Computed values

r2SCAN meta-GGA predicts that Ga4SiS4 (space group Pa-3) (remark: no self-trapped carrier was found) has an EST (hole) of 0.00 eV. HSE06 with spin-orbit coupling where it matters, at 300 K gives AgHg2GaSe4 (space group I-42m) a m*_DOS,h (HSE06) of 0.82 m0. r2SCAN meta-GGA gives the TmPt2Cu (111) surface (space group P4/mmm) a workfunction of 4.3 eV. DFT (PBEsol) gives Y5Hf3N8 (space group R-3m) a volume of 13 Å^3/atom. r2SCAN+rVV10 predicts that La2Sn2O7 (space group P21/c) has a magnetic moment of 0.0 μB per atom. r2SCAN meta-GGA gives Ac4GeTe3 (space group Cmmm) a bulk modulus B0 of 52 GPa. r2SCAN meta-GGA predicts that Sm2PbO (space group P4/nmm) has a formation enthalpy of -2.0 eV atom⁻¹. r2SCAN meta-GGA gives the Fe6Ga2N (001) surface (space group P4/mmm) a surface formation energy of 1.4 J/m2.